Calculated properties

r2SCAN+rVV10 run on Ni7Fe2 (P-31m) (remark: doubtful: it includes the strain energy of another functional's geometry) finished: formation energy per atom = 0.0 eV atom⁻¹
r2SCAN run on Al3Au2IrHf3 (P-62m) finished: formation energy per atom = -0.8 eV atom⁻¹